| Crystal | Symmetry | Case | Functional | Remark | Result |
|---|---|---|---|---|---|
| amorphous InGaO_x (In/Ga = 2/1) | - | O atom (neighbours In at 2.06 Å (which has 3 O), In at 2.08 Å (5 O), In at 2.11 Å (5 O); 4.18 Å from the defect) at an O vacancy holding one H (charge 0; as H on metal; the missing O was bonded to 2 In and 1 Ga; nearest metals Ga at 1.9 Å, In at 2.2 Å, In at 2.3 Å, In at 3.4 Å and In at 3.5 Å) | LAK on r²SCAN geometries | a learned potential made the glass; this form is never the stable one in HSE06 | site-projected s spin magnetisation (PAW sphere) 0.007 electrons; np↑ − np↓ within the atomic PAW sphere 0.088 electrons |
| CHNH* dissociation into CH* and NH* on the Al/Co-terminated CoAl(110) surface | - | - | rev-vdW-DF2 | this method missed its lab check | transition-state energy relative to the adsorbed reactant 0.91 eV |
| FeSi-type ruthenium monosilicide | P2₁3 | P-on-Si substitution | r²SCAN with HSE06 band edges | a further charge may be stable; this method missed its lab check | maximum stable charge state 1 e; lowest value of q among the stable charge states 0.00 e |
| amorphous Al₂O₃ surface with F at an areal density of 7.2 atoms/nm² | - | Si atom (bonded to H and 3 N) of intact adsorbed SiH(NMe2)3, at a coverage of 0.90/nm² | HSE06 ΔSCF on r²SCAN+rVV10 geometries | not checked against measurements; one small patch, and a learned potential made the glass; the surface is metastable, as it has a lower form | core-level Si 2p3/2 binding-energy shift (relative to Si bonded to H and 3 N in gaseous SiH(NMe2)3) 1.54 eV |
| (2×1) Si(001) with H termination everywhere else | - | band of the antisymmetric Si-H stretch of SiH3 bonded to Si (2 modes per cell) at the reacting site after the step Si2H6(g) → SiH3* + SiH3* (at the two atoms of one dimer (bare Si and bare Ge)), cell area 2.4 nm² | rev-vdW-DF2 | not checked against measurements; the product may have lower forms | infrared intensity I⊥ (per cell, field perpendicular to the surface plane) 13 km/mol |
| fluorosilicate glass (SiOF) with 7% F (modelled as Si36F8O68) | - | one HCl molecule, at one cell's bottleneck, in a ring of 11 Si and 11 O atoms, centred 1.74 Å from the nearest atom of the undisturbed glass, closest contact H to O 1.82 Å | r²SCAN on r²SCAN+rVV10 geometries | not checked against measurements; the glass is a bond-switching model | activation energy for permeation, from the gas phase to the top of the easiest path through the glass 1.28 eV; migration barrier from the lowest-energy site to the highest saddle point on the most favorable path through the glass 1.44 eV |
| the gas-phase abstraction Al(CH3CH(CH3)O)(CH3)2 + CH3 → Al(CH3CH(CH3)O)(CH2)(CH3) + CH4 | - | - | transition-state theory with Eckart tunneling on r²SCAN-D4//ωB97X-D3(BJ) | - | log₁₀ of the rate coefficient in cm³ molecule⁻¹ s⁻¹ at 100 °C in the high-pressure limit -17.6; log₁₀ of the rate coefficient in cm³ molecule⁻¹ s⁻¹ at 200 °C in the high-pressure limit -16.9; log₁₀ of the rate coefficient in cm³ molecule⁻¹ s⁻¹ at 300 °C in the high-pressure limit -16.4; log₁₀ of the rate coefficient in cm³ molecule⁻¹ s⁻¹ at 400 °C in the high-pressure limit -15.9 |
| one Cr atom on free-standing monolayer GaSe with one Se vacancy in the upper face | - | at the transition state for passing through | r²SCAN+rVV10 | the highest hop lies on one face, not in the crossing | sheet deformation energy 1.17 eV |
| the reaction CH3OH* → CH3O* + H* on Ni(111) | - | - | harmonic transition-state theory on optB88-vdW//rev-vdW-DF2 | the same calculation in rev-vdW-DF2 missed its lab check on barriers | log10 of the forward rate coefficient in s⁻¹ at 200 °C 5.0; log10 of the forward rate coefficient in s⁻¹ at 300 °C 6.4; log10 of the forward rate coefficient in s⁻¹ at 400 °C 7.4; lg(k_rev/s⁻¹) at 300 °C, site-normalised, unit coverages 1.7; log₁₀ of the surface reaction probability per collision from the gas phase at 300 °C -4.4 |
| OH-terminated amorphous SiO₂ (4.1 OH nm⁻²) | - | reaction Mo(CO)6 → Mo(CO)5* + CO at a full inhibitor layer of CF3COOH (bound by CF3COOH + OH* → C2O2F3* + H2O; 3.4 per nm²), less one molecule per cell,, 1.45 nm² supercell, gas pressure 10 Pa | transition-state theory on optB88-vdW//r²SCAN+rVV10 | not checked against measurements; one patch of a glass that a learned potential made; the slab has a lower form; with estimated vibrations | Arrhenius activation energy Ea with the adsorbed state as initial state, T = 250 °C 1.34 eV; log k (base 10, k in s⁻¹) for the surface reaction from the adsorbed state at 250 °C -0.7; base-10 logarithm of the reverse rate coefficient in s⁻¹ at 250 °C 8.0; Arrhenius activation energy for product desorption into the gas phase at 250 °C 0.21 eV; log10 of the desorption rate constant of the gaseous product in s⁻¹ at 250 °C 11.5; decadic logarithm of the reaction probability per incident molecule at 250 °C -10.3 |
| first transition state in the aqueous cleavage of the Si-N bond of Si(NHSiH3)(OH)2-NHSiH3 (a cluster model of silicon nitride) by HF with H3O⁺ | - | 3 further explicit waters, etchant at 1 mol/L, its parts already together, associative path; at this point: Si-F forms | ωB97M-V/SMD//B3LYP-D4 | - | Wiberg bond order between the central Si and the leaving N 0.84; IAO charge on the central Si atom 1.85 e; q_IAO(leaving N) -1.19 e; Wiberg bond index (WBI) for the incipient Si–F bond 0.10 |
| clean (-111) face of ZrO₂ in the monoclinic phase | - | surface Zr atom (bonded to 6 O, and to Cl of the adsorbate; 1.3 Å below the adsorbate-free surface's top heavy atom; one of 4 alike) beside reacted SiCl4 (split into Cl3Si (on O and Zr) and Cl (on Zr)), at a coverage of 0.75/nm² | HSE06 ΔSCF on r²SCAN+rVV10 geometries | its lab check passed, but had no case like this; other products may be lower; less sure for a transition metal in a compound | XPS chemical shift of Zr 3d5/2 from the substrate component 0.07 eV |
| PF₃ adsorbed on the Al/Ir termination of IrAl(110) | - | - | detailed balance with unit sticking on r²SCAN+rVV10//rev-vdW-DF2 | the same calculation in rev-vdW-DF2 missed its lab check on binding energies | log10 of the desorption rate constant in s⁻¹ at 200 °C -8.5; log10 of the desorption rate constant in s⁻¹ at 300 °C -4.2; log10 of the desorption rate constant in s⁻¹ at 400 °C -1.1 |
| cubic ruthenium aluminide (RuAl) | Pm-3m | vacancy-mediated migration of Ge, occupying the Al lattice site, associated with a missing Al atom | r2SCAN | this method missed its lab check; a structure wasn't relaxed in its final electronic state; an upper bound; the vacancy wasn't relaxed in its final electronic state | diffusion activation energy at constant vacancy concentration 3.23 eV |
| isolated Ba⁰–Pb⁰ atom pair | - | state: lowest found, energy reference: free atoms | scalar-relativistic MP2 | not checked against measurements; lacks spin-orbit coupling, which matters here | E_int at R = 2 Å 8.979 eV; E_int at R = 2.2 Å 3.824 eV; E_int at R = 2.4 Å 1.372 eV; E_int at R = 2.6 Å 0.306 eV; E_int at R = 2.8 Å -0.531 eV |
| cubic tungsten (W) | Im-3m | ledge along [001] on the (110)-oriented surface, stepped (310) face without reconstruction, monolayer steps, 4.5 Å terrace width, 13-coordinate W atom counting bonds up to 3.28 Å | PBEsol | - | z − z_bulk (z along the outward normal of the vicinal surface) 0.01 Å; mean bond-length relaxation (d − d_bulk)/d_bulk -0.6 %; centre of gravity of the occupied d states referenced to the Fermi energy -3.09 eV |
| YAG garnet | - | Ru-on-Y substitution | r²SCAN with HSE06 band edges | less sure for a partly filled d or f shell; an unsure finite-size correction; the carriers may be the host's own; a charge may not be stable; the host's gap may be too narrow | triple donor level (3+/2+) above Ev 0.34 eV; triple donor level (3+/2+) below Ec 5.91 eV |
| the reaction BHBr* → BH* + Br* on Mo(321) | - | - | optB88-vdW//rev-vdW-DF2 | not checked against measurements | reaction energy with each species adsorbed separately -1.69 eV |
| Gd- and Ta-codoped o-Hf₀.₅Zr₀.₅O₂ (Pca2₁), Gd at 12.5% and Ta at 12.5% of the cation sublattice | - | no applied stress, random alloy modelled by one Hf₁₂Zr₁₂Gd₄Ta₄O₆₄ SQS, single-domain, axis convention: 1 the longest axis, 3 parallel to P on the fluorite-referenced branch | r2SCAN | not checked against measurements | elastic constant C11 301 GPa; elastic constant C22 373 GPa; elastic constant C33 358 GPa; elastic constant C23 120 GPa; elastic constant C13 86 GPa; elastic constant C12 117 GPa |
| clean Si0.75Ge0.25(001)-2×1 | - | reaction Si2H6(g) → Si2H5* + H* (dissociative adsorption) at the two atoms of one dimer (bare Si and bare Si), 2.41 nm² cell | RPBE//r²SCAN+rVV10 | r2SCAN+rVV10 missed its lab check on barriers; one random arrangement of the alloy | Ea (relative to the adsorbed state) 0.18 eV; saddle-point energy relative to the separated reactants 0.33 eV; reverse activation energy 1.87 eV; overall activation energy, largest rise from any state to a later one 0.33 eV |
| InP | F-43m | Mg on In's site at the antiphase boundary on (110), after sliding sideways from the ideal structure, charge -1 | HSE06 on r²SCAN geometries | not checked against measurements; the reference site may not be converged | E_seg at the site nearest the fault plane, negative for binding 0.481 eV; minimum segregation energy among sites near the fault, negative if attractive -0.067 eV |
| gas-phase reaction Rh(iPr-amd)(cod) → Rh(cod) + iPr-amd | - | cod: 1,5-cyclooctadiene, iPr-amd: N,N'-diisopropylacetamidinato | ωB97M(2)//PBE0-D3(BJ) | not checked against measurements | BDE_298 410.8 kJ mol⁻¹ |
| the gas-phase reaction Pt(CH2CHCH2)2 → PtH(CH2CHCH2) + CH2CCH2 | - | - | r²SCAN+rVV10//PBE0-D3(BJ) | the same calculation in ωB97M-V missed its lab check on main-group barriers; the saddle lies below the separated products; a bond opens before this saddle, over an unknown barrier | ΔH‡ at 298 K for one step 128.0 kJ mol⁻¹ |
| an extra Sr atom in amorphous Si3N4 | - | charge 0, mean over cells' lowest sites | HSE06 on r²SCAN geometries | not checked against measurements; a learned potential made the glass; the guest binds to a flaw of the glass in some cells | insertion energy relative to an isolated Sr atom -3.20 eV |
| amorphous InZnO_x (In/Zn = 1/1) | - | In atom (bonded to 6 O; 3.81 Å from the defect) at interstitial H (charge -1; as H on metal; nearest metals In at 1.7 Å, In at 1.9 Å, In at 2.7 Å, In at 2.8 Å and In at 3.4 Å) | HSE06 on r²SCAN geometries | such values missed their lab check, which had only other elements; a learned potential made the glass; usually not the lowest form at this charge | QCC C_Q for In-115 255 MHz |
| atomic H on bare alpha-MoO₃(010) | - | surface coverage 0.77 /nm² | RPBE-D3//r²SCAN+rVV10 | not checked against measurements | binding energy to the surface (negative if bound) -2.80 eV; adsorption energy referenced to half a gas-phase H₂ molecule -0.51 eV |
| Si₂N₂O in non-crystalline form | - | one H2 molecule, at rest in the lowest-energy site of one cell, centered 2.73 Å from the nearest atom of the pristine glass, shortest contact H–O 2.57 Å | r²SCAN+rVV10 | a learned potential made the glass | total Bader charge of the molecule 0.00 e; intramolecular bond distance 0.747 Å; maximum host-atom displacement 0.03 Å; E_strain (glass) 0.01 eV |
| the gas-phase ion-pair formation e⁻ + HCNH → HNC⁺ + H⁻ + e⁻ | - | parent molecule: iminomethyl radical | PBE0-D3(BJ)//ωB97X-D3(BJ) | not checked against measurements | 0 K thermochemical limit for the reaction 12.94 eV |
| cubic Al₂Sc | Fd-3m | randomly located scandium vacancy defects (V_Sc), defect-to-lattice-site ratio 5.9:100, corresponding to 18% of the scandium positions | r²SCAN on PBEsol geometries | - | density of states at the Fermi level 0.52 states/(eV atom) |
| fourth transition state in the aqueous cleavage of the Si-O bond of Si(NH2)2(OH)-OSiH3 (a cluster model of silicon oxynitride) by HF | - | 3 further explicit waters, etchant at 1 mol/L, associative path; at this point: Si-F forms | ωB97M-V/SMD//B3LYP-D4 | - | Wiberg bond order between the central Si and the leaving O 0.67; IAO charge on the central Si atom 1.85 e; q_IAO(leaving O) -1.02 e; Wiberg bond index (WBI) for the incipient Si–F bond 0.12 |
| Al(C₅H₇O₂)₂(H₂O)₂⁺ (aq) | - | octahedral, singlet, ligand bound by 4 carbonyl O; ligand, in any protonation state: acetylacetonate | B3LYP-D4/C-PCM with no outer waters | - | maximum harmonic frequency ω_max 3811 cm⁻¹ |
| aqueous [Ru(C2H3N3)(H2O)5]²⁺ | - | octahedral, singlet, ligand bound by 1 ring N, protonated at ring N; ligand, in any protonation state: 1,2,4-triazole | ωB97M-V/SMD//B3LYP-D4 with no outer waters | - | net atomic charge of ruthenium from intrinsic atomic orbitals 0.90 e; intrinsic atomic orbital charge on the 1,2,4-triazole ligand 0.30 e; average intrinsic atomic orbital (IAO) charge per coordinated water molecule 0.16 e; maximum hydrogen IAO charge 0.436 e |